Computed values

LAK on r²SCAN geometries gives an O atom (bonded to 2 In and 1 Zn; to 3 In and 1 Zn without the defect; 3.30 Å from the defect) at an O vacancy (charge +2; the missing O was bonded to 2 In and 1 Zn; nearest metals Zn at 1.7 Å, In at 2.5 Å, In at 2.6 Å, In at 3.4 Å and In at 3.5 Å) in amorphous In-Ga-Zn-O (In:Ga:Zn = 10:1:1) (remark: such values missed their lab check; a learned potential made the glass) a nuclear quadrupole coupling constant C_Q of ¹⁷O of 4.46 MHz.
DFT-r2SCAN predicts that an O atom (bonded to 2 In and 2 Zn; 3.06 Å from the defect) at interstitial H (charge +1; as a hydroxyl; nearest metals Zn at 2.4 Å, In at 2.6 Å, Zn at 2.8 Å, In at 2.9 Å and In at 2.9 Å) in amorphous In-Zn-O with In:Zn = 2:1 (remark: such values missed their lab check; a learned potential made the glass) has a nuclear quadrupole coupling constant C_Q of ¹⁷O of -1.30 MHz and an electric-field-gradient (EFG) asymmetry η of 0.22.
LAK on r²SCAN geometries predicts that an O atom (bonded to 3 In and 1 Zn; 3.29 Å from the defect) at an O vacancy holding one H (charge +1; as H on metal; the missing O was bonded to 3 In; nearest metals In at 2.1 Å, In at 2.2 Å, In at 2.2 Å, In at 3.0 Å and In at 3.5 Å) in amorphous In-Ga-Zn-O (In:Ga:Zn = 4:1:1) (remark: such values missed their lab check; a learned potential made the glass) has a nuclear quadrupole coupling constant C_Q of ¹⁷O of -2.78 MHz.
LAK on r²SCAN geometries predicts that an O atom (bonded to 4 Zn at 1.92 to 2.02 Å) in amorphous In-Ga-Zn-O (In:Ga:Zn = 1:1:2) (defect-free, quenched sample 7) (remark: such values missed their lab check; a learned potential made the glass) has a nuclear quadrupole coupling constant C_Q of ¹⁷O of -2.02 MHz.
r²SCAN with semicore states gives an O atom (bonded to 3 Ga at 1.84 to 1.97 Å) in amorphous In-Ga-Zn-O (In:Ga:Zn = 1:4:1) (defect-free, quenched sample 7) (remark: such values missed their lab check; a learned potential made the glass) a nuclear quadrupole coupling constant C_Q of ¹⁷O of 4.74 MHz.
LAK on r²SCAN geometries gives an O atom (bonded to 3 In and 1 Zn; 3.99 Å from the defect) at interstitial H (charge -1; as H on metal; nearest metals Zn at 1.8 Å, In at 2.0 Å, In at 2.1 Å, Zn at 2.9 Å and Zn at 2.9 Å) in amorphous In-Zn-O with In:Zn = 1:2 (remark: such values missed their lab check; a learned potential made the glass; usually not the lowest form at this charge; includes a lasting rearrangement of the glass; the sign means little, as η is near 1) a nuclear quadrupole coupling constant C_Q of ¹⁷O of -2.50 MHz.
DFT-r2SCAN gives an O atom (bonded to 2 In and 1 Ga; 3.92 Å from the defect) at interstitial H (charge -1; as a hydroxyl; nearest metals In at 2.6 Å, Ga at 2.7 Å, In at 2.8 Å, Ga at 2.8 Å and In at 2.8 Å) in amorphous In-Ga-Zn-O (In:Ga:Zn = 2:2:1) (remark: such values missed their lab check; a learned potential made the glass; metals trap two of the electrons, and in HSE06 such forms are almost never as stable as charge +1; includes a lasting rearrangement of the glass) a nuclear quadrupole coupling constant C_Q of ¹⁷O of 5.15 MHz and an electric-field-gradient (EFG) asymmetry η of 0.72.
HSE06 on r²SCAN geometries gives an O atom (bonded to 1 Ga and 3 Zn; 3.28 Å from the defect) at an O vacancy (charge +2; the missing O was bonded to 1 Ga and 3 Zn; nearest metals Ga at 2.1 Å, Zn at 2.2 Å, Zn at 2.3 Å, Zn at 2.4 Å and Zn at 3.7 Å) in amorphous Ga-Zn-O with Ga:Zn = 1:1 (remark: such values missed their lab check; a learned potential made the glass; the sign means little, as η is near 1) a nuclear quadrupole coupling constant C_Q of ¹⁷O of -1.52 MHz.
DFT-r2SCAN gives an O atom (bonded to 5 Zn; 3.15 Å from the defect) at an O vacancy with one H 2.1 Å away (charge -1; as H on metal; the missing O was bonded to 1 Ga and 2 Zn; the metals nearest to the vacant site are Ga at 1.4 Å, Zn at 1.7 Å, Zn at 1.7 Å, Zn at 2.9 Å and Ga at 3.2 Å) in amorphous Ga-Zn-O with Ga:Zn = 1:5 (remark: such values missed their lab check; a learned potential made the glass; metals trap two of the electrons, and in HSE06 such forms are almost never as stable as charge +1) a nuclear quadrupole coupling constant C_Q of ¹⁷O of -1.11 MHz and an electric-field-gradient (EFG) asymmetry η of 0.69.
HSE06 on r²SCAN geometries gives an O atom (bonded to 1 In and 3 Zn; 3.83 Å from the defect) at an O vacancy holding one H (charge -1; as H on metal; the missing O was bonded to 1 In and 2 Zn; nearest metals Zn at 1.9 Å, Zn at 2.0 Å, In at 2.4 Å, In at 2.7 Å and Zn at 2.8 Å) in amorphous In-Ga-Zn-O (In:Ga:Zn = 5:1:6) (remark: such values missed their lab check; a learned potential made the glass; metals trap two of the electrons, and in HSE06 such forms are almost never as stable as charge +1) a nuclear quadrupole coupling constant C_Q of ¹⁷O of -1.77 MHz.
HSE06 on r²SCAN geometries predicts that an O atom (bonded to 2 Ga and 1 Zn; 3.82 Å from the defect) at interstitial H (charge +1; as a hydroxyl; nearest metals Ga at 2.4 Å, Zn at 2.5 Å, Zn at 2.6 Å, Ga at 2.7 Å and Ga at 3.0 Å) in amorphous Ga-Zn oxide (Ga:Zn = 2:1) (remark: such values missed their lab check; a learned potential made the glass; includes a lasting rearrangement of the glass) has a nuclear quadrupole coupling constant C_Q of ¹⁷O of 5.04 MHz.
HSE06 on r²SCAN geometries predicts that an O atom (bonded to 3 In and 1 Ga; 3.87 Å from the defect) at an O vacancy (charge 0; the missing O was bonded to 3 In; nearest metals In at 1.6 Å, In at 1.9 Å, In at 2.3 Å, In at 3.3 Å and In at 3.5 Å) in amorphous In-Ga-O with In:Ga = 2:1 (remark: such values missed their lab check; a learned potential made the glass) has a nuclear quadrupole coupling constant C_Q of ¹⁷O of -2.82 MHz.
DFT-r2SCAN predicts that an O atom (bonded to 2 Ga and 1 Zn; to 2 Ga and 2 Zn without the defect; 3.10 Å from the defect) at an O vacancy (charge +2; the missing O was bonded to 2 Ga and 1 Zn; nearest metals Ga at 2.0 Å, Ga at 2.1 Å, Zn at 2.5 Å, Ga at 3.6 Å and Zn at 3.7 Å) in amorphous Ga-Zn-O with Ga:Zn = 5:1 (remark: such values missed their lab check; a learned potential made the glass) has a nuclear quadrupole coupling constant C_Q of ¹⁷O of 4.44 MHz and an electric-field-gradient (EFG) asymmetry η of 0.85.
LAK on r²SCAN geometries gives an O atom (bonded to 4 Zn; 3.02 Å from the defect) at an O vacancy holding one H (charge +1; as H on metal; the missing O was bonded to 1 In, 1 Ga and 2 Zn; nearest metals Zn at 1.8 Å, Zn at 1.9 Å, In at 2.2 Å, Ga at 2.3 Å and Zn at 3.4 Å) in amorphous In-Ga-Zn-O (In:Ga:Zn = 2:1:3) (remark: such values missed their lab check; a learned potential made the glass) a nuclear quadrupole coupling constant C_Q of ¹⁷O of -2.31 MHz.
LAK on r²SCAN geometries predicts that an O atom (bonded to 1 In, 1 Ga and 1 Zn; 2.72 Å from the defect) at an O vacancy (charge +2; the missing O was bonded to 1 In and 3 Zn; nearest metals Zn at 2.0 Å, Zn at 2.0 Å, In at 2.4 Å, Zn at 2.5 Å and Zn at 2.9 Å) in amorphous In-Ga-Zn-O (In:Ga:Zn = 1:3:6) (remark: such values missed their lab check; a learned potential made the glass) has a nuclear quadrupole coupling constant C_Q of ¹⁷O of 3.84 MHz.
LAK on r²SCAN geometries gives an O atom (bonded to 3 Ga; 3.56 Å from the defect) at an O vacancy (charge 0; the missing O was bonded to 3 In; nearest metals In at 1.7 Å, In at 2.0 Å, In at 2.3 Å, Ga at 3.0 Å and Ga at 3.5 Å) in amorphous In-Ga-Zn-O (In:Ga:Zn = 3:2:1) (remark: such values missed their lab check; a learned potential made the glass) a nuclear quadrupole coupling constant C_Q of ¹⁷O of 5.16 MHz.